{"compound": "In-Ga-Zn oxide (amorphous, 2:1:2 metal atomic ratio)", "system": "O atom (of a hydroxyl; neighbours Zn at 1.96 Å (which has 4 O), Zn at 2.01 Å (4 O), In at 2.28 Å (6 O); H at 0.981 Å; 0.98 Å from the defect) at interstitial H (charge +1; as a hydroxyl; nearest metals Zn at 2.5 Å, Zn at 2.5 Å, Ga at 2.5 Å, In at 2.7 Å and In at 3.2 Å)", "method": "r2SCAN", "remark": "such values missed their lab check; a learned potential made the glass", "¹⁷O quadrupolar coupling constant C_Q [MHz]": -5.64, "EFG asymmetry parameter η": 0.23}
{"compound": "amorphous indium zinc oxide with an atomic In:Zn ratio of 1:2", "system": "O atom (bonded to 2 In and 2 Zn; 1.74 Å from the defect) at interstitial H (charge +1; as a hydroxyl; nearest metals Zn at 2.3 Å, Zn at 2.4 Å, In at 2.5 Å, Zn at 2.5 Å and Zn at 2.6 Å)", "method": "r2SCAN", "remark": "such values missed their lab check; a learned potential made the glass", "¹⁷O quadrupolar coupling constant C_Q [MHz]": 2.16, "EFG asymmetry parameter η": 0.23}
{"compound": "amorphous gallium zinc oxide with an atomic Ga:Zn ratio of 1:5", "system": "O atom (bonded to 4 Zn at 1.94 to 2.23 Å), defect-free, melt-quenched sample 6", "method": "HSE06 on r²SCAN geometries", "remark": "such values missed their lab check; a learned potential made the glass", "¹⁷O quadrupolar coupling constant C_Q [MHz]": -1.54}
{"compound": "In-Ga-Zn oxide (amorphous, 2:1:3 metal atomic ratio)", "system": "O atom (bonded to 1 In and 3 Zn; to 4 Zn without the defect; 3.04 Å from the defect) at an O vacancy holding two H (charge 0; as two H on metals; the missing O was bonded to 1 Ga and 3 Zn; nearest metals Zn at 1.9 Å, Zn at 2.0 Å, Zn at 2.5 Å, Ga at 3.2 Å and Zn at 3.3 Å)", "method": "r2SCAN", "remark": "such values missed their lab check; a learned potential made the glass", "¹⁷O quadrupolar coupling constant C_Q [MHz]": -2.56, "EFG asymmetry parameter η": 0.26}
{"compound": "amorphous indium gallium oxide with an atomic In:Ga ratio of 2:1", "system": "O atom (bonded to 2 In and 1 Ga at 1.84 to 2.18 Å), defect-free, melt-quenched sample 6", "method": "r2SCAN", "remark": "such values missed their lab check; a learned potential made the glass; the sign means little, as η is near 1", "¹⁷O quadrupolar coupling constant C_Q [MHz]": -3.92, "EFG asymmetry parameter η": 0.98}
{"compound": "In-Ga-Zn oxide (amorphous, 1:4:1 metal atomic ratio)", "system": "O atom (bonded to 1 In and 2 Ga; 2.55 Å from the defect) at an O vacancy holding one H (charge -1; as H on metal; the missing O was bonded to 3 Ga; nearest metals Ga at 1.6 Å, Ga at 1.7 Å, Ga at 2.1 Å, Ga at 3.4 Å and Ga at 3.5 Å)", "method": "LAK on r²SCAN geometries", "remark": "such values missed their lab check; a learned potential made the glass; metals trap two of the electrons, and in HSE06 such forms are almost never as stable as charge +1", "¹⁷O quadrupolar coupling constant C_Q [MHz]": 3.41}
{"compound": "In-Ga-Zn oxide (amorphous, 4:1:1 metal atomic ratio)", "system": "O atom (bonded to 4 In; to 3 In without the defect; 3.91 Å from the defect) at an O vacancy (charge +2; the missing O was bonded to 3 In and 1 Ga; nearest metals Ga at 2.3 Å, In at 2.6 Å, In at 2.6 Å, In at 2.6 Å and Zn at 2.7 Å)", "method": "r2SCAN", "remark": "such values missed their lab check; a learned potential made the glass; the sign means little, as η is near 1", "¹⁷O quadrupolar coupling constant C_Q [MHz]": -2.95, "EFG asymmetry parameter η": 0.92}
{"compound": "amorphous In-Ga oxide (In:Ga = 1:5)", "system": "O atom (neighbours Ga at 1.93 Å (which has 5 O), Ga at 1.96 Å (4 O), In at 2.10 Å (6 O), In at 2.28 Å (6 O); 3.58 Å from the defect) at an O vacancy (charge +2; the missing O was bonded to 3 Ga; nearest metals Ga at 1.6 Å, Ga at 2.4 Å, Ga at 3.1 Å, In at 3.3 Å and Ga at 3.6 Å)", "method": "r2SCAN", "remark": "such values missed their lab check; a learned potential made the glass; includes a lasting rearrangement of the glass", "¹⁷O quadrupolar coupling constant C_Q [MHz]": 3.95, "EFG asymmetry parameter η": 0.16}
{"compound": "amorphous Ga-Zn oxide (Ga:Zn = 5:1)", "system": "O atom (bonded to 3 Ga and 1 Zn at 1.87 to 2.06 Å), defect-free, quenched sample 5", "method": "HSE06 on r²SCAN geometries", "remark": "such values missed their lab check; a learned potential made the glass", "¹⁷O quadrupolar coupling constant C_Q [MHz]": -2.74}
{"compound": "In-Ga-Zn oxide (amorphous, 2:3:1 metal atomic ratio)", "system": "O atom (bonded to 1 In and 2 Ga; 3.06 Å from the defect) at an O vacancy (charge 0; the missing O was bonded to 2 In, 1 Ga and 1 Zn; nearest metals Zn at 1.6 Å, Ga at 1.7 Å, In at 2.4 Å, In at 2.6 Å and In at 3.5 Å)", "method": "LAK on r²SCAN geometries", "remark": "such values missed their lab check; a learned potential made the glass", "¹⁷O quadrupolar coupling constant C_Q [MHz]": 4.31}
{"compound": "amorphous Ga-Zn oxide (Ga:Zn = 1:1)", "system": "O atom (bonded to 2 Ga and 1 Zn; 3.24 Å from the defect) at an O vacancy (charge +2; the missing O was bonded to 2 Ga and 2 Zn; nearest metals Ga at 1.9 Å, Zn at 2.2 Å, Zn at 2.3 Å, Ga at 3.3 Å and Zn at 3.6 Å)", "method": "r2SCAN", "remark": "such values missed their lab check; a learned potential made the glass; includes a lasting rearrangement of the glass", "¹⁷O quadrupolar coupling constant C_Q [MHz]": 5.42, "EFG asymmetry parameter η": 0.59}
{"compound": "In-Ga-Zn oxide (amorphous, 10:1:1 metal atomic ratio)", "system": "O atom (bonded to 3 In; 3.44 Å from the defect) at an O vacancy (charge 0; the missing O was bonded to 4 In; nearest metals In at 1.8 Å, In at 2.0 Å, In at 2.4 Å, In at 2.7 Å and In at 3.9 Å)", "method": "HSE06 on r²SCAN geometries", "remark": "such values missed their lab check; a learned potential made the glass", "¹⁷O quadrupolar coupling constant C_Q [MHz]": 4.12}
{"compound": "In-Ga-Zn oxide (amorphous, 1:3:2 metal atomic ratio)", "system": "O atom (bonded to 1 In and 2 Ga at 1.82 to 2.11 Å), defect-free, melt-quenched sample 6", "method": "HSE06 on r²SCAN geometries", "remark": "such values missed their lab check; a learned potential made the glass", "¹⁷O quadrupolar coupling constant C_Q [MHz]": 4.45}
{"compound": "amorphous indium zinc oxide with an atomic In:Zn ratio of 1:3", "system": "O atom (bonded to 1 In and 3 Zn; 3.52 Å from the defect) at an O vacancy with one H 3.5 Å away (charge -1; as H on metal; the missing O was bonded to 1 In and 3 Zn; the metals nearest to the vacant site are Zn at 1.5 Å, Zn at 2.0 Å, Zn at 2.1 Å, In at 2.1 Å and In at 3.5 Å)", "method": "LAK on r²SCAN geometries", "remark": "such values missed their lab check; a learned potential made the glass; it may ionize in a larger cell; metals trap two of the electrons, and in HSE06 such forms are almost never as stable as charge +1", "¹⁷O quadrupolar coupling constant C_Q [MHz]": -1.16}
{"compound": "amorphous gallium zinc oxide with an atomic Ga:Zn ratio of 2:1", "system": "O atom (bonded to 3 Ga; 2.60 Å from the defect) at interstitial H (charge -1; as H on metal; nearest metals Ga at 1.6 Å, Ga at 2.5 Å, Zn at 2.6 Å, Ga at 2.9 Å and Ga at 3.1 Å)", "method": "HSE06 on r²SCAN geometries", "remark": "such values missed their lab check; a learned potential made the glass; usually not the lowest form at this charge", "¹⁷O quadrupolar coupling constant C_Q [MHz]": 4.73}
{"compound": "amorphous InGaZnO4 (cooled at 3 K/ps)", "system": "O atom (bonded to 3 In and 1 Ga at 2.03 to 2.21 Å), defect-free, quenched sample 6", "method": "r2SCAN", "remark": "such values missed their lab check; a learned potential made the glass", "¹⁷O quadrupolar coupling constant C_Q [MHz]": 2.06, "EFG asymmetry parameter η": 0.50}
{"compound": "amorphous In-Zn oxide (In:Zn = 5:1)", "system": "O atom (bonded to 4 In; 3.04 Å from the defect) at an O vacancy holding two H (charge 0; as two H on metals; the missing O was bonded to 2 In and 1 Zn; nearest metals Zn at 1.9 Å, In at 2.2 Å, In at 2.4 Å, Zn at 3.2 Å and In at 3.4 Å)", "method": "HSE06 on r²SCAN geometries", "remark": "such values missed their lab check; a learned potential made the glass; the structure isn't a minimum in HSE06", "¹⁷O quadrupolar coupling constant C_Q [MHz]": 2.20}
{"compound": "amorphous In-Ga-Zn oxide (In:Ga:Zn = 1:1:4)", "system": "O atom (bonded to 1 In, 1 Ga and 1 Zn; to 1 In, 2 Ga and 1 Zn without the defect; 2.79 Å from the defect) at interstitial H (charge -1; as a hydroxyl; nearest metals Ga at 2.4 Å, Ga at 2.6 Å, Ga at 2.6 Å, Zn at 2.7 Å and Zn at 2.8 Å)", "method": "HSE06 on r²SCAN geometries", "remark": "such values missed their lab check; a learned potential made the glass; it may ionize in a larger cell; metals trap two of the electrons, and in HSE06 such forms are almost never as stable as charge +1; includes a lasting rearrangement of the glass; the sign means little, as η is near 1", "¹⁷O quadrupolar coupling constant C_Q [MHz]": 4.15}
{"compound": "amorphous In-Ga oxide (In:Ga = 3:1)", "system": "O atom (bonded to 2 In and 1 Ga at 1.82 to 2.11 Å), defect-free, quenched sample 7", "method": "HSE06 on r²SCAN geometries", "remark": "such values missed their lab check; a learned potential made the glass", "¹⁷O quadrupolar coupling constant C_Q [MHz]": 5.70}
{"compound": "amorphous indium gallium oxide with an atomic In:Ga ratio of 1:2", "system": "O atom (bonded to 3 Ga; 3.01 Å from the defect) at an O vacancy holding two H (charge +2; as one H on metal and a hydroxyl; the missing O was bonded to 2 In and 1 Ga; nearest metals Ga at 1.9 Å, In at 2.3 Å, In at 2.4 Å, In at 3.4 Å and Ga at 3.5 Å)", "method": "LAK on r²SCAN geometries", "remark": "such values missed their lab check; a learned potential made the glass; includes a lasting rearrangement of the glass", "¹⁷O quadrupolar coupling constant C_Q [MHz]": 4.66}
{"compound": "amorphous In-Ga-Zn oxide (In:Ga:Zn = 1:2:1)", "system": "O atom (bonded to 2 In, 1 Ga and 1 Zn at 1.94 to 2.22 Å), defect-free, quenched sample 8", "method": "r2SCAN", "remark": "such values missed their lab check; a learned potential made the glass", "¹⁷O quadrupolar coupling constant C_Q [MHz]": -2.07, "EFG asymmetry parameter η": 0.70}
{"compound": "amorphous indium gallium oxide with an atomic In:Ga ratio of 1:1", "system": "O atom (bonded to 4 In; 3.45 Å from the defect) at interstitial H (charge +1; as a hydroxyl; nearest metals In at 2.5 Å, In at 2.6 Å, In at 2.7 Å, Ga at 2.8 Å and Ga at 2.8 Å)", "method": "HSE06 on r²SCAN geometries", "remark": "such values missed their lab check; a learned potential made the glass; includes a lasting rearrangement of the glass; the sign means little, as η is near 1", "¹⁷O quadrupolar coupling constant C_Q [MHz]": -2.98}
{"compound": "amorphous-phase Ga2O3", "system": "O atom (bonded to 3 Ga; 3.69 Å from the defect) (the lower in coupling of 2 such) at interstitial H (charge -1; as H on metal; nearest metals Ga at 1.5 Å, Ga at 2.6 Å, Ga at 3.4 Å, Ga at 3.4 Å and Ga at 3.5 Å)", "method": "LAK on r²SCAN geometries", "remark": "such values missed their lab check; a learned potential made the glass; usually not the lowest form at this charge", "¹⁷O quadrupolar coupling constant C_Q [MHz]": 4.51}
{"compound": "amorphous indium zinc oxide with an atomic In:Zn ratio of 1:5", "system": "O atom (bonded to 4 Zn; 1.67 Å from the defect) at interstitial H (charge +1; as a hydroxyl; nearest metals Zn at 2.3 Å, Zn at 2.4 Å, Zn at 2.5 Å, Zn at 2.5 Å and Zn at 2.8 Å)", "method": "r2SCAN", "remark": "such values missed their lab check; a learned potential made the glass", "¹⁷O quadrupolar coupling constant C_Q [MHz]": 2.87, "EFG asymmetry parameter η": 0.86}